(010)-oriented monoclinic SrZnSn₂ surface (space group P2₁/m), slab thickness = 6.8 Å; PET-MAD-S 1.6 (machine-learned potential); surface energy: 0.6 J/m²